GdNi3Sn2 (P6/mmm) by DFT (PBE) → enthalpy of formation -0.34 eV per atom
CaFe2B2 (I4/mmm) by r2SCAN meta-GGA → volumetric mass density 4.41 g cm⁻³, energy of cohesion 4.92 eV per atom, Fermi-level density of states 0.424 per eV per atom
RaMn2O4 (Cmmm) by r2SCAN meta-GGA → maximum local magnetic moment 3.12 μB, magnetisation μ0M 0.00 T, lowest energy among non-FM spin configurations, referenced to FM -105 meV per magnetic atom
ZnBeGe2N4 (Amm2) by r2SCANh → average volume per atom 10.2 Å³/atom